Simulation summary

crystal	symmetry	case	method	formation energy of a surface O vacancy [eV]
orthorhombic perovskite CdHfO3	-	element: O	DFT-r2SCAN	3.82
NbSiO4	I4_1/amd	-	DFT-r2SCAN	5.36
Ni2TiSi2O8	Pc	element: O	r2SCAN+U	4.59
K16CoMo7O32	Pm	element: O, u: Co 1.0	r2SCAN+U with 1 eV on Co	0.23
CuV2O6	C2/c	-	r2SCAN+U	2.47
Li2NiO3	C2/c	-	r2SCAN+U	0.37
Li2PbW3O12	P2/c	element: O	r2SCAN+U	0.02
BiNb3O10	P-1	element: O, face: (1 0 0)	DFT-r2SCAN	-1.77
AlV4O8	R3m	element: O	r2SCAN+U	4.57
Sr3CrO5	P4/ncc	element: O, u: Cr 2	r2SCAN+U with 2 eV on Cr	3.02
KBaMnUO6	P4/nmm	element: O	DFT-r2SCAN	3.92
NaFeAs2O7	C2	element: O	r2SCAN+U	0.87